First-principles data

Calculations on rocksalt MnO in Fm3̄m with revPBE (remark: in its own antiferromagnetic order) yield a magnetic moment of 0.00 μB/atom.
With SCAN, we obtain for L12 Zr₃Al a magnetic moment of 0.00 μB/atom.
Calculations on B2 ZrCo in Pm-3m with DFT (LDA) yield a magnetic moment of 0.00 μB/atom.
Calculations on monoclinic CrS with AM05 (remark: in its own antiferromagnetic order) yield a magnetic moment of 0.00 μB/atom.
With PBE0, we obtain for L21 Cu₂NiSn a magnetic moment of 0.00 μB/atom.
With rVV10, we obtain for LaNi₁₂B₆ in Cmc2₁ a magnetic moment of 0.00 μB/atom.
Calculations on hcp Dy with rVV10 (remark: 4f moments left out) yield a magnetic moment of 0.00 μB/atom. In experiments on Dy (P63/mmc), the saturation moment per atom is 10.2 μB (extrapolated to 0 K).
With HSE06+D3, we obtain for Li₂EuGeS₄ in I4̄2m (remark: in its own antiferromagnetic order) a magnetic moment of 0.00 μB/atom.
With r2SCANh, we obtain for LiYbW2O8 in P2/c a magnetic moment of 0.08 μB/atom.
With BLYP, we obtain for BaV₆O₁₁ in P6₃/mmc a magnetic moment of 0.56 μB/atom.
With HSE06+D3, we obtain for CdCr₂Se₄ spinel (remark: D3 may have made this false) a magnetic moment of 0.86 μB/atom. Measurements on it find a saturation moment per atom of 0.803 μB (spinel).
With rVV10, we obtain for full-Heusler Ru₂VGe a magnetic moment of 0.25 μB/atom.